crystal; case; functional; remark; Ge 2p initial-state CLS vs. defect-free bulk [eV]
Ge; Au on a lattice site, at the measured lattice, charge -1, atom: Ge with 3 Ge at 2.41 to 2.47 Å and 1 Au at 2.45 Å, 2.5 Å from the defect; r2SCAN ΔSCF; "such values missed their lab check; the ground state's spin is unsure; one k-point can split like atoms by about 0.3 eV"; -0.26